Computed values

InAl3N4 [Amm2, no. 38], uniaxial strain ∥ [100]: -2.4%
functional: DFT (PBEsol)
calculated minimum direct energy gap: 1.811 eV

Ga4PAs2Sb [I-4, no. 82], uniaxial strain ∥ [110]: -2%
functional: r²SCAN+rVV10+SOC
calculated minimum direct energy gap: 0.645 eV

CsK2BiF6 [R3, no. 146], 1.5 GPa
functional: evGW@r²SCAN
calculated minimum direct energy gap: 8.713 eV

Cd2Zn4Se4STe [P1, no. 1]
functional: DFT-LDA
calculated minimum direct energy gap: 0.874 eV

AlGa2PAs2 [I-4m2], +3% uniaxial strain along [100]
functional: SG4
calculated minimum direct energy gap: 1.048 eV

Ti2CN4 [P-3m1]
functional: DFT-LDA
calculated minimum direct energy gap: 1.353 eV

wolframite-type GaNbO4
functional: M06
calculated minimum direct energy gap: 5.645 eV

CdHg3ZnS5 [R3m, no. 160]
functional: HSE06 hybrid DFT
calculated minimum direct energy gap: 0.919 eV
hole effective mass mh* harmonically averaged over directions: 0.266 mₑ